In3Ga2Al3P8 in Pm by GGA-PBEsol → calculated largest eigenvalue gap in the neighborhood of the Fermi level 1.191 eV, calculated energy of the lowest unoccupied state relative to the highest occupied state 1.191 eV
Ag₂ZnGeSe₄ in I4̄, No. 82, As atom occupying a Se lattice site, site fraction 1/16 by r²SCANh → calculated largest eigenvalue gap in the neighborhood of the Fermi level 0.742 eV, calculated energy of the lowest unoccupied state relative to the highest occupied state 0.742 eV, total spin moment per cell 1 Bohr magnetons, maximum atom-resolved spin moment 0.313 Bohr magnetons